Calculated properties

Q: What does r2SCAN meta-GGA give for one extra Ge atom in carbon-doped silicon oxide (SiCOH) with a 1:3 methyl-to-Si ratio (charge +1, mean over cells' lowest sites) (remark: the glass is a bond-switching model)?
A: The Q_B(Ge) is 0.78 e and the N↑ − N↓ is 1 μB.

Task: estimate the PBEsol on HSE06 geometries result for Cl on O's site next to Nb on Zr's site in monoclinic ZrO2 in P21/c (charge -1, spin 1/2, on the O site with 3 Zr at a mean 2.09 Å, about C1 symmetry, nucleus: Zr with 6 O at 2.03 to 2.26 Å and 1 Cl at 2.61 Å, 3.62 Å from the atom with the most spin).
Answer: spin-up minus spin-down electron count in the atom's Voronoi cell 0.003 electrons

Q: What does DFT (PBEsol) give for the band of the Si-Cl stretch of Cl bonded to Ir and Si (mixed with the symmetric Ir-Si stretch of SiH bonded to Cl and two Ir; the higher in wavenumber of 2 such; one mode per cell) at the reacting site before the step SiH2Cl* → SiH2* + Cl* (earlier: SiH2Cl2 dissociates at its bond to Cl) on clean Ir(111) (1.0 nm² cell) (remark: not checked against measurements; one H had left the Si atom beforehand, which the equation doesn't show)?
A: The absolute IR intensity A per cell (E-field perpendicular to the surface) is 11 km/mol.

Task: estimate the DFT (PBEsol) result for the band of the O-H stretch of OH bonded to two Hf (one mode per cell) at the reacting site before the step O-H* + HfCl4 → O-HfCl3* + HCl on amorphous HfO2 surface with 6.7 OH groups per nm² (1.2 nm² cell) (remark: one small patch, and a learned potential made the glass).
Answer: average bond length for the stretching mode 0.972 angstrom

Q: What does DFT-LDA give for Y/H co-substituted tetragonal HfO2 of space group P42/nmc, with Y on 6.25% of cation sites and H on 3.12% of anion sites (stress-free, one quasi-random Hf30Y2O62H2 cell) (remark: the same calculation in r2SCAN+rVV10 missed its lab check)?
A: The total energy relative to the ferroelectric orthorhombic phase (Pca21) is 49.9 meV per formula unit.

Task: estimate the r2SCAN+rVV10//rev-vdW-DF2 result for the reaction Ru(CH3C(O)CHC(CH2)O)(acac)(CO)2* → Ru(acac)(CO)2* + CH3C(O)CHC(CH2)O* on Al/Ru-terminated RuAl(110) (acac: acetylacetonate) (remark: this method puts whole depositions too far uphill; the slab's lower magnetic state isn't used).
Answer: energy of reaction with all species adsorbed separately -0.40 eV

Q: What does r2SCAN-D4//ωB97X-D3(BJ) give for the gas-phase ion-pair formation e⁻ + GaCl2(hfac) → GaCl(hfac)⁺ + Cl⁻ + e⁻ (hfac: hexafluoroacetylacetonato) (remark: not checked against measurements)?
A: The thermochemical onset at 0 K is 8.15 eV.

Q: What does B3LYP-D4/C-PCM give for TS1 for Al–O cleavage by HCl in the Al2O3 cluster model Al(OH)2(H2O)-OAl(OH)2(H2O) in aqueous solution (3 further explicit waters, etchant at 1 mol/L, its parts already together, a path on which the metal first binds the new group; at this point: Al-Cl forms and H transfer)?
A: The aluminum–oxygen separation along the bond to the leaving group is 1.829 angstrom, the magnitude of the unstable-mode frequency is 587 cm-1, the Al-Cl distance (forming bond) is 2.638 angstrom and the angle between the incoming and leaving groups at the reaction center is 84 deg.